First-principles data

We ran r2SCAN+rVV10 on Cs2Li2US4 (C2/m) and found that its absolute value of the spin moment μS at the U site (SOC included) is 1.77 μ_B and its total spin mag. moment incl. SO coupling is 1.87 μB per formula unit.
We ran r²SCAN on V6MnGe (Pm-3) and found that its zz component of the V electric-field-gradient tensor in its principal axis system is -3.76 ×10²¹ V/m², its V-site field-gradient asymmetry parameter is 0.45, its size of the V NMR quadrupolar coupling CQ is 4.73 MHz, its highest pure quadrupole resonance frequency of vanadium is 0.992 MHz, its zz component of the Mn electric-field-gradient tensor in its principal axis system is 0.00 ×10²¹ V/m² and its zz component of the Ge electric-field-gradient tensor in its principal axis system is 0.00 ×10²¹ V/m².